crystal  case  method  remark  surface energy γ (mean of both faces, relative to the equally strained crystal) [J m-2]  formation energy from unstrained monoclinic (P21/c) bulk [meV per cation]  ΔE<sub>bulk</sub> of the parent crystal at the same strain vs. the strain-free m-phase (P21/c) [meV per cation]  absolute value of the vacuum-level discontinuity across the film [eV]
substrate-free HfO<sub>2</sub> film 8 cation layers thick, cut parallel to the (-101) plane of the monoclinic P21/c crystal  ε<sub>∥</sub> = -1.5% (biaxial), no surface passivation  LDA on r2SCAN+rVV10 geometries  not checked against measurements  1.75  458.6  -1.3  0.00